With PET-OMAD-S (machine-learned potential), we obtain for RuTa₃ (Pm3̄n) (remark: without LO-TO splitting) a highest phonon wavenumber at q = 0 (without LO–TO splitting) of 247 cm-1.
With PBEsol on HSE06 bands + spin-orbit coupling, we obtain for ZnIn2GeN4 (I-42m) an isotropically averaged electron mobility μe at 300 K of 1498 cm²/Vs, a μe in the basal plane at 300 K of 1499 cm²/Vs, a c-axis electron mobility μn (300 K) of 1497 cm²/Vs, a μh (300 K, directional average) of 55.32 cm²/Vs, an in-plane (ab) hole mobility at 300 K of 54.36 cm²/Vs and a mobility of holes in the c direction at 300 K of 57.25 cm²/Vs.
With PBEsol, we obtain for AuO₂Sc (P6₃/mmc) (remark: doubtful) a CBM effective mass of 0.62 m_e.
With r2SCAN, we obtain for LuN₂O₄Ti₂Y (C2) an average distance d_avg from Y to the 5 nearest atoms of 2.333 Å and an average distance d_avg from Lu to the 5 nearest atoms of 2.269 Å.
Calculations on Au₃VY₂ (R3̄m) with rVV10 yield a magnetic moment of 0.5 μB per atom.
Calculations on CaHf₂O₆Pb (Imm2) with r2SCAN+rVV10 yield a volume per atom of 13 Å^3/atom.
Calculations on HfPd₆Zn (P4/mmm) (+1.5% biaxial strain in the (001) plane) with WC yield an electronic DOS in a window of about ±0.2 eV centered on the Fermi energy of 0.811 states/eV per atom.
Calculations on BeSe₄Zn₃ (P4̄3m) with MACE-MPA-0+D3(BJ) (machine-learned potential) yield a volume per atom of 21 Å^3/atom.
Calculations on ScInAl2N4 (C2/m) (-1% biaxial strain in the (001) plane) with PBEsol yield a strain energy Es of 2.996 meV per atom and an average in-plane stress (tensile positive) of -4.621 GPa.
Calculations on SrBiAsO6 (P312) (-1.2% biaxial strain in the (0001) plane) with r2SCAN yield a lowest q = 0 optical phonon frequency ν_opt (minus sign if imaginary) of 108.6 cm-1.
With WC, we obtain for CsH₄TlZn (I4mm) a hole effective mass mh* harmonically averaged over directions of 0.506 m_e.
Calculations on AlAs₆BiIn₆ (R3m) with AM05 yield a calculated energy band gap of 0.0 eV.
Calculations on BrIS₂Y₂ (Pmm2) with HSE06+D3(BJ) yield a calculated energy band gap of 3.5 eV.
With r2SCAN, we obtain for NbTi2 (Fd-3m) a volume per atom of 18 Å^3/atom.
With r2SCAN, we obtain for Al₃As₂In₄Sb₅ (R3m) (+2% uniaxial strain along [0001]) a lowest q = 0 optical phonon frequency ν_opt (minus sign if imaginary) of 24.22 cm-1.
Calculations on AuHf₅SnZr (Pmm2) with PET-OMat-S (machine-learned potential) yield an incompressibility of 118 GPa.